Calculated properties

compound	space group	case	functional	remark	result
PdFe	P-6m2	keeping the CoFe lattice	DFT (PBEsol)	-	nearest-neighbor distance averaged over all atoms 2.385 angstrom; mean distance between the palladium site and the 12 closest atoms 2.403 angstrom
TiSTe	-	atomically thin sheet, in-plane uniaxial ε = +1.5%, ⊥ shortest lattice translation, other dimensions kept constant	DFT (PBEsol)	-	theoretical electronic band gap 0.00 eV
CuPt-ordered GaAlAs2	-	uniaxial [0001] strain of +3%, laterally clamped	GFN1-xTB (tight binding)	-	minimum optical phonon frequency ω_min at the Γ point (imaginary modes negative) 48.85 cm-1
Sn3GeSi2N8	C2	+0.8% uniaxial deformation along [010]	DFT (PBE)	-	longest Ge bond length in the first coordination shell 1.913 angstrom; average strain perpendicular to the loading direction -0.322 %
AgIn	P3m1	-	DFT (r2SCAN)	doubtful: the k-mesh, or the interpolation on it, may be too coarse	density of electronic states g(E) within roughly 0.2 eV on either side of the Fermi level 0.317 states/eV per atom
V2TlO5	Pmn21	-	DFT (r2SCAN)	-	maximum atom-resolved spin moment 0.890 μB
Ga5P4As	I-4m2	-	SevenNet-0 (machine-learned potential)	-	elastic stiffness coefficient c44 33.62 GPa; Poisson's ratio (Hill) 0.320; theoretical Vickers hardness (H_v, empirical model) 4.328 GPa; aggregate compressional wave velocity V_P 5.043 km/s; shear sound speed (polycrystalline) 2.594 km/s; elastic Debye temperature θ_D 311.8 K
GaIn2BP4	Pm	shear strain of +3% between the [010] and [001] directions	DFT (PBE)	doubtful: the gap is so narrow that the bands may be inverted	harmonic mean of the directional hole effective masses 0.191 m_e